Calculated properties

We ran DFT (PBE) on MgZnW2O8 (space group P2) (+1% biaxial strain in the (001) plane) and found that its static dielectric constant is 18.
We ran EAM (force field) on tetragonal PdAu (space group I4/mmm) and found that its average volume per atom is 16 Å3/atom.
When orthorhombic Na₂NiVO₄ (space group Imma) is calculated with PBE+U, the average volume per atom is 11 Å3/atom.
We ran revPBE on D03 Fe₃Ga (space group Fm-3m) (alternating spin-up and spin-down (110) planes) and found that its net magnetization is 0.0 Bohr magnetons per atom.